First-principles data

B5PAsSb3 [R3m], +1.5% biaxial strain in the (10-10) plane, other dimensions held by DFT-PBEsol -> energy relative to the unstrained cell 6.674 meV/atom, mean in-plane stress, positive in tension 4.395 GPa
ordered CdPbSe0.5Te1.5 [R3m, No. 160] by PBEsol0+SOC -> volume 37.6 Å³/atom